Simulation summary

- ligand-elimination step Rh(CH2CHCH2)* + H* → Rh* + CH3CHCH2* on Rh(211): r2SCAN+rVV10//rev-vdW-DF2 (remark: this method puts whole depositions too far uphill; the slab's lower magnetic state isn't used) reaction energy for separately adsorbed reactants and products 0.43 eV
- Ru(0001) surface, no adsorbates or surface termination groups, reaction AlMe2(OiPr) → AlMe(OiPr)* + Me* (dissociative adsorption), slab model with a 1.01 nm² lateral cell: r2SCAN+rVV10 (remark: not checked against measurements) reaction energy relative to the separated reactants -2.88 eV, reaction energy ΔE, separated reactants → product, at the most favorable site found -3.17 eV
- the reaction AlCl3* → AlCl2* + Cl* on Mo(321): optB88-vdW//rev-vdW-DF2 (remark: this method puts whole depositions too far uphill) reaction energy for separately adsorbed reactants and products -0.69 eV
- CNH2_ad → CNH_ad + H_ad on δ-Ni2Si (100) (Ni-terminated, axes b < a < c): rev-vdW-DF2 (remark: not checked against measurements) reaction energy for separately adsorbed reactants and products -0.19 eV
- a-TiO2 slab with 4.1 surface OH per nm², reaction [C5H6N]* + Ru(tmm)(CO)3 → [C5H6N]Ru(tmm)(CO)2* + CO (Ru(tmm)(CO)3 = tricarbonyl(trimethylenemethane)ruthenium) at a full inhibitor layer of pyridine (bound by pyridine + H* → C5H6N*; 1.4 per nm²), 1.46 nm² of surface per supercell: r2SCAN+rVV10 (remark: not checked against measurements; a product has no bond to the surface, and might desorb; one patch of a glass that a learned potential made; other bonds change too; the reference layer relaxed to a lower form) adsorbed-product state energy with respect to the isolated reactants 0.99 eV, overall reaction energy, separated reactants to separated products 1.20 eV
- a-SiO2 slab with 4.1 surface OH per nm², reaction [C6H4N3]* + Ru(tmm)(CO)3 → [C6H4N3]Ru(tmm)(CO)2* + CO (Ru(tmm)(CO)3 = tricarbonyl(trimethylenemethane)ruthenium) at a full inhibitor layer of benzotriazole (bound by benzotriazole + OH* → C6H4N3* + H2O; 2.1 per nm²), 1.45 nm² of surface per supercell: optB88-vdW//r2SCAN+rVV10 (remark: not checked against measurements; one patch of a glass that a learned potential made; the separated products may be too high; the slab has a lower form) overall reaction energy, separated reactants to separated products 0.18 eV
- amidinate ligand loss Al(Me-amd)(C2H5)* → Al(C2H5)* + Me-amd* on mixed Al/Co-terminated CoAl(110), Me-amd: N,N'-dimethylacetamidinate: RPBE//rev-vdW-DF2 (remark: this method puts whole depositions too far uphill) reaction energy for separately adsorbed reactants and products -0.29 eV
- the reaction SiCl3N(C(CH3)(NCH(CH3)2))(CH(CH3)2)* → SiCl2N(C(CH3)(NCH(CH3)2))(CH(CH3)2)* + Cl* on Si-terminated NiSi2(111): rev-vdW-DF2 (remark: not checked against measurements; a lower, chelated state may have been missed) reaction energy for separately adsorbed reactants and products -1.14 eV
- buckled-dimer p(2×2) phase of the clean Si0.5Ge0.5 (100) face, reaction Ge2H6 → GeH2(GeH3)* + H*, 1.22 nm² of surface per supercell: optB88-vdW//r2SCAN+rVV10 (remark: not checked against measurements; one random arrangement of the alloy) adsorbed-product state energy with respect to the isolated reactants -1.91 eV
- fluorinated α-Al2O3(0001), with 15.3 F per nm², ligand transfer F* + Al(CH3)3 → CH3* + AlF(CH3)2, which hands CH3 to a top Al atom (originally bonded to 3 O and 3 F), 1.37 nm² cell: ωB97M-V//r2SCAN+rVV10 (remark: not checked against measurements; a surface atom is also pulled from its site; the product has a lower form) overall reaction energy, separated reactants to separated products 2.04 eV, desorption energy (E_des) of the gas-phase product 1.80 eV
- TiI4* + Al* -> TiI3* + AlI* step on the Al-terminated Al3Ti(110) slab: RPBE//rev-vdW-DF2 (remark: this method puts whole depositions too far uphill) reaction energy for separately adsorbed reactants and products -0.42 eV
- Cl atom transfer from adsorbed MoCl2 to the Si-terminated (112) surface of tetragonal MoSi2, leaving MoCl*: RPBE//rev-vdW-DF2 (remark: this method puts whole depositions too far uphill) reaction energy for separately adsorbed reactants and products -0.37 eV
- reaction AlH(iPr-amd)* → AlH* + iPr-amd* on Al-terminated θ-CuAl2(001), iPr-amd: N,N'-diisopropylacetamidinate: RPBE//rev-vdW-DF2 (remark: this method puts whole depositions too far uphill) reaction energy for separately adsorbed reactants and products -0.45 eV
- CH3NC(CH3)NC* fragmentation step giving CH3CNCH3* + CN* on a NiAl(110) slab with an Al/Ni mixed termination: optB88-vdW//rev-vdW-DF2 (remark: not checked against measurements) reaction energy for separately adsorbed reactants and products 0.13 eV
- H/Si(100)-(2×1) at one H per dimer atom, reaction Si-H* + Ru(tmm)(CO)3 → Si-Ru(CO)3(tmm·H)* (Ru(tmm)(CO)3 = tricarbonyl(trimethylenemethane)ruthenium), 1.18 nm² of surface per supercell: optB88-vdW//r2SCAN+rVV10 (remark: not checked against measurements) adsorbed-product state energy with respect to the isolated reactants -0.80 eV
- CH2CCHCH(ads) → CH2CCHC(ads) + H(ads) on Si-terminated PtSi(011) (axes b < a < c): optB88-vdW//rev-vdW-DF2 (remark: not checked against measurements) reaction energy for separately adsorbed reactants and products 1.20 eV
- clean TiN(100) surface, reaction triazole → C2H2N3* + H* (by N-H scission, with the H going to the surface's N; triazole = 1,2,4-triazole), 1.16 nm² of surface per supercell: optB88-vdW//r2SCAN+rVV10 (remark: not checked against measurements) annealed-surface reaction energy, separated reactants to adsorbed products -1.25 eV
- bare (010) surface plane of NiSi (Pnma indexing, shortest cell edge along b), reaction aniline → NHPh* + H* (by N-H scission), 1.13 nm² of surface per supercell: optB88-vdW//r2SCAN+rVV10 (remark: not checked against measurements; the slab has a lower form) adsorbed-product state energy with respect to the isolated reactants -1.01 eV
- W(110)-(2×1)-O (0.5 ML, threefold hollow sites), reaction aniline → C6H6N* + H* (by C-H scission, on the surface's metal atoms), 1.13 nm² of surface per supercell: RPBE//r2SCAN+rVV10 (remark: not checked against measurements) adsorbed-product state energy with respect to the isolated reactants 0.76 eV
- SiF* + H* → HF* + Si* on an Co/Si-terminated CoSi(100) slab: RPBE//rev-vdW-DF2 (remark: not checked against measurements) reaction energy for separately adsorbed reactants and products 1.08 eV
- Ta(N(CH3)2)* → Ta* + N(CH3)2* on the Al-terminated Al3Ta(110) surface: optB88-vdW//rev-vdW-DF2 (remark: this method puts whole depositions too far uphill) reaction energy for separately adsorbed reactants and products 0.34 eV
- H loss from cyclo[CH2CH2CH2CH2CH2CH2CHCH]* to the surface, giving cyclo[CH2CH2CH2CHCH2CH2CHCH]* + H*, on Al/Ir-terminated IrAl(110): optB88-vdW//rev-vdW-DF2 (remark: not checked against measurements) reaction energy for separately adsorbed reactants and products 0.51 eV
- methyl-terminated OSG (SiCOH) with Me/Si ≈ 0.67 (Si27C18O45H54 cell), reaction Si-O + H2O → Si-OH + H-O of one molecule with one Si-O bond, one bond chosen as representative, 1.62 Å long, coordination 3 O + 1 C at the attacked Si and 2 Si at the leaving O, angle at that O 150°: PBE0-D3(BJ) on r2SCAN+rVV10 geometries (remark: the same calculation in r2SCAN+rVV10 missed its lab check on reaction energies; the glass is a bond-switching model) reaction energy ΔE referenced to the isolated molecule and the bare glass, negative if favorable 0.13 eV
- cyclo[C(CH2CH3)CH2CH2CH2CH2]* → cyclo[C(CH2CH3)CH2CH2CH2CH]* + H* on the Al-terminated (100) surface of RuAl: RPBE//rev-vdW-DF2 (remark: not checked against measurements) reaction energy for separately adsorbed reactants and products 0.29 eV
- loss of one H atom from adsorbed HCOOH to the Co(0001) surface, leaving HCOO* and H*: rev-vdW-DF2 (remark: not checked against measurements) reaction energy for separately adsorbed reactants and products -0.85 eV
- surface reaction MoO(NH2)Cl3(ads) → MoO(HCl)(NH)Cl2(ads) on Mo/N-terminated β-Mo2N(001): rev-vdW-DF2 (remark: this method puts whole depositions too far uphill) reaction energy for separately adsorbed reactants and products 1.39 eV
- CCH2CH2CCCHCHC* → CCH2CH2C* + CCHCHC* on Ir(111) precovered with 5.8 O atoms/nm², slab area 1.03 × 10⁻¹⁴ cm² per cell: rev-vdW-DF2 (remark: not checked against measurements; the layer rearranges into a higher form than its reference, and a lower one may exist) reaction energy for separately adsorbed reactants and products -0.12 eV
- the reaction chd* → cyclo[CH2CHCHCHCHCH]* + H* on Ni(111), chd: 1,3-cyclohexadiene: optB88-vdW//rev-vdW-DF2 (remark: not checked against measurements) reaction energy for separately adsorbed reactants and products -0.47 eV
- AlClF2* ⟶ AlF2* + Cl* at the Al-terminated (110) facet of γ-phase TiAl: RPBE//rev-vdW-DF2 (remark: this method puts whole depositions too far uphill) reaction energy for separately adsorbed reactants and products 0.40 eV
- decomposition of surface-bound SiHF2 to SiF2* and H* on Ru/Si-terminated CsCl-type RuSi (110): optB88-vdW//rev-vdW-DF2 (remark: not checked against measurements) reaction energy for separately adsorbed reactants and products 0.17 eV
- SrO termination of the clean tetragonal SrTiO3(001) surface, etch step *OH + *OH → *O + H2O(g) (H2O forming from OH and a neighbouring OH; once the site has reacted with 2 HF), periodic surface cell, 1.21 nm² in area: RPBE//r2SCAN+rVV10 (remark: not checked against measurements; the initial surface may have a lower form) energy of reaction with the products at infinite separation 1.33 eV, energy change of the surface reaction up to the adsorbed products, without desorption 0.75 eV
- SiH3N(CH3)2* → N(CH3)2* + SiH3* step on Si-terminated RhSi(011), MnP prototype, with b < a < c: r2SCAN+rVV10//rev-vdW-DF2 (remark: not checked against measurements) reaction energy for separately adsorbed reactants and products -0.21 eV